Computed values

[WC] NaSb (P4/mmm), +2% equibiaxial strain in (001), other strain components zero: mean density of states in a window of roughly ±0.2 eV centred on EF = 0.340 states/eV per atom, ⟨vF⟩ = 11.27 10⁵ m/s
[rev-vdW-DF2] ScGe2SbTe5 (P3m1), +1.5% biaxial strain in the (0001) plane: volume per atom = 29.7 Å³/atom
[DFT (r2SCAN)] CdZnO₂ (P4̄m2), shear strain of +4.5% between the [110] and [001] directions: computed direct gap Eg,dir = 0.368 eV
[DFT (PBE)] SrNi3In3 (Pmmn): formation enthalpy = -0.19 eV per atom
[vdW-DF] Sc2AuGaGe2 (Pmm2): formation enthalpy = -0.44 eV per atom
[DFT (PBEsol)] MnFePtNi (Pmmm), (010) in-plane biaxial strain of +0.8%: computed band-gap energy = 0.00 eV
[PET-OMAD-S+D3(BJ) (machine-learned potential)] Sr6Ru2ZnO12 (C2/m), +2.4% biaxial strain in the (001) plane: elastic strain energy = 10.04 meV/atom, average in-plane normal stress (+ tensile, − compressive) = 4.786 GPa
[DFT (PBE)] Co₂Si₅P₇ (P2₁): a-axis length = 5.910 angstrom, b lattice parameter = 5.770 angstrom, length of lattice vector c = 12.73 angstrom, angle β between the conventional lattice vectors a and c = 90.50 deg
[DFT (PBE)] BaCdF₄ (R3̄m): average electron effective mass = 0.55 m_0
[PBE+D3] La₂Cu₂Ag (P4/mbm) (remark: without LO-TO splitting): highest Γ-point phonon frequency = 186 cm-1
[DFT (PBEsol)] CuAu-I ordered InGaAs2 (P-4m2) (remark: doubtful): c13 = 50.63 GPa, c33 = 94.07 GPa, c44 = 41.72 GPa
[PET-OMat-S (machine-learned potential)] TiW₃Si₈ (Immm): lowest zone-center optical phonon frequency (negative if imaginary) = 142.1 cm-1
[DFT (PBEsol)] BiAlSe₃ (R3̄c) (remark: doubtful): mean density of states in a window of roughly ±0.2 eV centred on EF = 0.131 states/eV per atom
[DFT (PBE)] Ruddlesden-Popper Sr₂MnO₄: net spin moment = 0.00 Bohr magnetons per atom
[DFT (r2SCAN)] ZrTe₅ (zirconium pentatelluride), two-dimensional (2D) nanosheet, +0.8% in-plane biaxial strain: elastic strain energy = 1.205 meV/atom, average in-plane stress σ2D (+ tensile, − compressive) = 0.535 N/m
[PET-MAD-S 1.6 (machine-learned potential)] rhombohedral Sb (R-3m), +0.75% biaxial strain in the (0001) plane: lowest zone-center optical phonon frequency (negative if imaginary) = 117.8 cm-1
[PBE+D3(BJ)] Pt₂SSe₃ (P3m1), +2.4% [112̄0] uniaxial strain: mean ε_trans = -0.898 %
[rev-vdW-DF2] NbSnSe₂Te₂ (P2/m), constrained to the NbPtSe₂Te₂ lattice: mean density of states in a window of roughly ±0.2 eV centred on EF = 0.448 states/eV per atom
[DFT (PBE)] L10 NiCu (P4/mmm) (remark: doubtful): mean density of states in a window of roughly ±0.2 eV centred on EF = 1.138 states/eV per atom
[HSE06@PBE] AgAlTe₂ (silver aluminum ditelluride) (I4̄2d), (001) in-plane biaxial strain of -0.8%: computed band-gap energy = 1.89 eV [measured: unstrained AgAlTe2 (chalcopyrite, I-42d): band gap = 2.35 eV]
[PET-MAD-S 1.6 (machine-learned potential)] D022 NbAl3 (I4/mmm): G_VRH = 94.87 GPa, modulus of elasticity (Hill average) = 226.0 GPa, c11 = 217.0 GPa, c12 = 100.4 GPa, c13 = 53.82 GPa, c33 = 248.3 GPa
[CHGNet 0.3.0+D3(BJ) (machine-learned potential)] Sn₃GeO₈ (C2/m), (001) in-plane biaxial strain of +1%: elastic strain energy = 1.232 meV/atom, average in-plane normal stress (+ tensile, − compressive) = 1.653 GPa
[DFT (PBEsol)] K₄TiCO₆ (C2): average electron effective mass = 0.62 m_0
[DFT-LDA] Ta₂VC₃ (P3̄m1) (remark: doubtful: it includes the strain energy of another functional's geometry): formation enthalpy = -0.58 eV per atom